DFT results

We ran HSE06 on r²SCAN geometries on an O atom (bonded to 1 In and 3 Zn; 2.96 Å from the defect) at an O vacancy holding one H (charge +1; as H on metal; the missing O was bonded to 1 Ga and 2 Zn; nearest metals Ga at 1.9 Å, Zn at 2.1 Å, Zn at 2.2 Å, Zn at 3.0 Å and Ga at 3.0 Å) in amorphous InGaZnO4 with a low mass density of 5.24 g cm⁻³ (remark: such values missed their lab check; a learned potential made the glass; includes a lasting rearrangement of the glass) and found that its ¹⁷O C_Q is 1.95 MHz.